hybrid DFT (HSE06) run on HfGe5N8 (R-3m, #166), neutral interstitial H, 28-atom cell, from the pure elements (remark: doubtful: it includes the strain energy of another functional's geometry) finished: formation energy = 1.66 eV
TM run on La14InSn (P4/mmm, #123), neutral La monovacancy (site 2 of 5), 32-atom cell, from the pure elements (remark: doubtful: it includes the strain energy of another functional's geometry) finished: formation energy = 1.72 eV
DFT (PBEsol) run on Ga3PAs2 (P3m1, #156), neutral antisite P on the Ga sublattice (site 2 of 6), 36-atom cell, from the pure elements (remark: doubtful) finished: formation energy = 2.50 eV
hybrid DFT (HSE06) run on In2GaAl2N5 (I-4m2, #119), neutral antisite Ga on the Al sublattice, 50-atom cell, from the pure elements (remark: doubtful: it includes the strain energy of another functional's geometry) finished: formation energy = 1.81 eV
DFT (r2SCAN) run on Ti2VGe6 (C222, #21), neutral Ge monovacancy (next to 5 Ge, 4 Ti and 1 V), 36-atom cell, from the pure elements finished: formation energy = 1.69 eV
r²SCAN+D4 run on SrCaAg2As2 (P-3m1, #164), neutral As self-interstitial, 24-atom cell, from the pure elements finished: formation energy = 1.83 eV
DFT (r2SCAN) run on FrNbOBr4 (C2, #5), neutral Fr monovacancy, 35-atom cell, from the pure elements finished: formation energy = 4.74 eV
DFT (r2SCAN) run on TiTaCo4Pt2 (Pmm2), neutral Pt-on-Ta antisite, 32-atom cell, from the pure elements (remark: doubtful) finished: formation energy = 1.77 eV
optB88-vdW run on MgB2F8 (C2/m, #12), neutral B monovacancy, 33-atom cell, from the pure elements (remark: doubtful: it includes the strain energy of another functional's geometry) finished: formation energy = 13.12 eV
BEEF-vdW run on Pd3AuP8 (R-3, #148), neutral P monovacancy (next to 1 Au, 1 P and 2 Pd), 24-atom cell, from the pure elements (remark: doubtful: it includes the strain energy of another functional's geometry) finished: formation energy = 1.03 eV
DFT (PBEsol) run on KIrS2 (R-3m, #166), neutral K monovacancy, 28-atom cell, from the pure elements finished: formation energy = 1.77 eV
DFT (PBEsol) run on InGaPSb (I212121, #24), neutral antisite Ga on the In sublattice, 32-atom cell, from the pure elements finished: formation energy = -0.22 eV